r2SCAN+D3(BJ) run on monoclinic IrS₂O₈ [C2/m, #12], substitutional F impurity at the O site (site 1 of 3), site fraction 1/24 finished: lattice parameter a = 9.534 Å, unit-cell edge length b = 6.759 Å, lattice parameter c = 4.585 Å, average nearest-neighbor distance at the doped site = 1.707 Å, change in cell volume per atom = 1.322 %